Calculated properties

AlSiS3 [P-31m] by r²SCAN -> heat of formation -0.92 eV per atom
Nb2IrPdSi2 [Pmc21] by r2SCAN+D3(BJ)-ATM -> heat of formation -0.84 eV per atom
orthorhombic Ag2ZnSiS4 [Pmn21, no. 31] by r²SCAN -> heat of formation -0.62 eV per atom
Zr2TiGa2 [P4/mbm] by SevenNet-0 (machine-learned potential) -> heat of formation -0.52 eV per atom
cubic KHgTlTe [F-43m, no. 216] by LAK (remark: doubtful: it includes the strain energy of another functional's geometry) -> heat of formation -0.57 eV per atom
orthorhombic BaTeS3 [Pnma, no. 62] by r²SCAN (remark: doubtful: it includes the strain energy of another functional's geometry) -> heat of formation -1.06 eV per atom
orthorhombic CaMgB8 [Pmn21, no. 31] by SCAN (remark: doubtful: it includes the strain energy of another functional's geometry) -> heat of formation -0.24 eV per atom
rhombohedral Ge2O3 [R-3, no. 148], 2D form, 1 layer by HSE (remark: doubtful: it includes the strain energy of another functional's geometry) -> heat of formation -1.51 eV per atom
tetragonal FeIrPt6 [I4/mmm, no. 139] by PET-OMat-S (machine-learned potential) -> heat of formation -0.10 eV per atom
orthorhombic BaPbCu2Te4 [Imma, no. 74] by HSE (remark: doubtful: it includes the strain energy of another functional's geometry) -> heat of formation -0.65 eV per atom
tetragonal Sr4Ag [I4/m, no. 87] by r²SCAN -> heat of formation -0.07 eV per atom
Mg2Ag3In [Cmmm] by PET-OMat-S (machine-learned potential) -> heat of formation -0.19 eV per atom
orthorhombic CaScInO4 [Cmc21, no. 36] by SevenNet-0 (machine-learned potential) -> heat of formation -2.71 eV per atom
tetragonal Sr4BiP2 [I-42d, no. 122] by GGA-PBEsol -> heat of formation -0.97 eV per atom
tetragonal TiV3Mo4Pd4 [I4mm, no. 107] by r2SCAN-L -> heat of formation -0.20 eV per atom
tetragonal Zr4MoGa3 [I4/mcm, no. 140] by MACE-MPA-0 (machine-learned potential) -> heat of formation -0.53 eV per atom